First-principles data

RuCuAl₄ (I422); rSCAN; density of states within about 0.2 eV of the Fermi level 0.462 states/eV per atom